Calculated properties

* WRe2Se4 (P-1): r²SCAN+rVV10 magnetic moment per atom 0.00 μB per atom
* PbTiO3 (Fd-3m): r²SCAN+rVV10 magnetic moment per atom 0.00 μB per atom